1. amorphous mixed oxide of indium, gallium and zinc in the atomic proportions 3:1:1, O atom (neighbours In at 2.04 Å (which has 4 O), In at 2.05 Å (6 O), In at 2.10 Å (5 O)), defect-free, melt-quenched sample 6, broadened by 1 eV, energy scale aligned to the experimental peak of ZnO: LAK with a full core hole on r2SCAN geometries (remark: such values missed their lab check; a learned potential made the glass) O K-edge onset energy (σ = 0.25 Mb) 531.70 eV, centroid energy of the O K-edge absorption spectrum between 528 and 548 eV 538.28 eV, X-ray absorption peak energy Ep (O K edge, 1st of 3 peaks) 533.3 eV, energy of the 2nd of 3 maxima in the oxygen K-edge X-ray absorption spectrum 537.9 eV, photon energy at the 3rd of 3 O K-edge absorption maxima 546.5 eV